compound; symmetry; case; method; remark; result
CoI2; P-3m1; -; LDA; -; "density of states N(E) averaged over approximately E_F ± 0.2 eV 0.891 states/eV per atom; Fermi-surface average of v_F 2.347 10⁵ m/s; near-E_F spin polarization 86.75 %; largest atomic spin magnetic moment 0.847 μ_B"
B1 AlAs; -; (001) face, film thickness 15.9 Å; WC; -; density of states N(E) averaged over approximately E_F ± 0.2 eV 0.458 states/eV per atom
MnP-type PdSi; Pnma, No. 62; (010) face, film thickness 3.4 Å; PBEsol; -; density of states N(E) averaged over approximately E_F ± 0.2 eV 0.456 states/eV per atom
Fe2Co3; I4/mmm; (001) surface, 7.1 Å film; PBE; doubtful; density of states N(E) averaged over approximately E_F ± 0.2 eV 0.697 states/eV per atom
PdNiSi2; Pmc21; (010) surface, 17.5 Å film; PBEsol; -; density of states N(E) averaged over approximately E_F ± 0.2 eV 0.412 states/eV per atom
hexagonal close-packed Lu; -; (11-20) face, film thickness 8.6 Å; PBEsol; -; density of states N(E) averaged over approximately E_F ± 0.2 eV 1.780 states/eV per atom
face-centered cubic Au; -; (111) face, film thickness 18.8 Å; PBE+D3; -; density of states N(E) averaged over approximately E_F ± 0.2 eV 0.300 states/eV per atom
ScAuGe; P63mc, No. 186; -; r²SCAN; doubtful; density of states N(E) averaged over approximately E_F ± 0.2 eV 0.143 states/eV per atom
TiNbGe2; Cmmm, No. 65; (010) face, film thickness 4.7 Å; PBEsol; -; density of states N(E) averaged over approximately E_F ± 0.2 eV 0.683 states/eV per atom
WMoSi4; P4/mmm; -; optB88-vdW; -; density of states N(E) averaged over approximately E_F ± 0.2 eV 0.083 states/eV per atom
HfNbCrN3; P3m1, No. 156; (11-20) face, film thickness 4.8 Å; PBE; doubtful; density of states N(E) averaged over approximately E_F ± 0.2 eV 0.609 states/eV per atom
NbWC2; P4/mmm, No. 123; (110) face, film thickness 4.4 Å; PBE; -; density of states N(E) averaged over approximately E_F ± 0.2 eV 0.551 states/eV per atom
Janus PtSSe; -; -; LDA; doubtful; density of states N(E) averaged over approximately E_F ± 0.2 eV 0.175 states/eV per atom
CrSi2-type TaGe2; -; (0001) face, film thickness 6.7 Å; PBE; -; density of states N(E) averaged over approximately E_F ± 0.2 eV 0.939 states/eV per atom
Pd2Ni5; C2/m, No. 12; (100) face, film thickness 12.0 Å; LDA; -; "density of states N(E) averaged over approximately E_F ± 0.2 eV 1.715 states/eV per atom; near-E_F spin polarization -82.60 %; largest atomic spin magnetic moment 0.848 μ_B"
TaGeC2; P63mc, No. 186; (10-10) face, film thickness 14.1 Å; LDA; -; density of states N(E) averaged over approximately E_F ± 0.2 eV 0.240 states/eV per atom
PtNi2Cu2Al5; P3m1, No. 156; (11-20) face, film thickness 7.9 Å; LDA; -; density of states N(E) averaged over approximately E_F ± 0.2 eV 0.396 states/eV per atom
RuO2; -; (100) film, about 9 Å thick, with S for the outermost O; PBEsol; -; density of states N(E) averaged over approximately E_F ± 0.2 eV 0.681 states/eV per atom
NbZn3; -; (111)-cut slab, ≈9 Å thick, Zn → Cd substitution at the outermost Zn sites; AM05; -; density of states N(E) averaged over approximately E_F ± 0.2 eV 0.706 states/eV per atom
rock-salt ScN; Fm-3m; -; LDA; -; density of states N(E) averaged over approximately E_F ± 0.2 eV 0.029 states/eV per atom
TiSi; -; (100)-cut slab, ≈13 Å thick, Si → Cu substitution at the outermost Si sites; PBEsol; -; "density of states N(E) averaged over approximately E_F ± 0.2 eV 0.688 states/eV per atom; near-E_F spin polarization 19.79 %; largest atomic spin magnetic moment 0.473 μ_B"
AlCu; -; (001)-cut slab, thickness: approx. 13 Å, indexing: ordered cell; PBE; -; density of states N(E) averaged over approximately E_F ± 0.2 eV 0.257 states/eV per atom
Ti2Mo5; C2/m, No. 12; -; r²SCAN; -; density of states N(E) averaged over approximately E_F ± 0.2 eV 0.820 states/eV per atom
Ta2NbSi6; C222, No. 21; (001) face, film thickness 6.6 Å; r²SCAN; -; density of states N(E) averaged over approximately E_F ± 0.2 eV 0.742 states/eV per atom
CaF2-type PtAl2; -; (110) face, film thickness 10.4 Å; PBEsol; -; density of states N(E) averaged over approximately E_F ± 0.2 eV 0.450 states/eV per atom
C40 VSi2; P6422; (0001) surface, 8.5 Å film; PBEsol; -; "density of states N(E) averaged over approximately E_F ± 0.2 eV 0.621 states/eV per atom; near-E_F spin polarization -7.26 %; largest atomic spin magnetic moment 1.198 μ_B"
W2MoGe2Si4; Fmm2, No. 42; (100) face, film thickness 4.6 Å; r²SCAN+SOC; -; density of states N(E) averaged over approximately E_F ± 0.2 eV 0.532 states/eV per atom
Mn3Sn; P63/mmc; (0001) surface, 8.6 Å film; r²SCAN; -; "density of states N(E) averaged over approximately E_F ± 0.2 eV 0.815 states/eV per atom; near-E_F spin polarization -44.48 %; largest atomic spin magnetic moment 3.706 μ_B"
YB4; P4/mbm; (100) surface, 3.5 Å film; PBE; -; density of states N(E) averaged over approximately E_F ± 0.2 eV 0.325 states/eV per atom
IrPtGeSi; Pmn21, No. 31; (100) face, film thickness 3.6 Å; PBEsol; -; density of states N(E) averaged over approximately E_F ± 0.2 eV 0.476 states/eV per atom
MgHg2; C2/m, No. 12; (001) face, film thickness 20.3 Å; PBE; -; density of states N(E) averaged over approximately E_F ± 0.2 eV 0.362 states/eV per atom
LaAu; Pm-3m, No. 221; (110) face, film thickness 21.0 Å; PBE; -; density of states N(E) averaged over approximately E_F ± 0.2 eV 0.925 states/eV per atom